## Cs2LiSbI6 [Fm-3m], +1.5% biaxial strain in the (001) plane
HSE06@PBE results
computed electronic band gap: 2.20 eV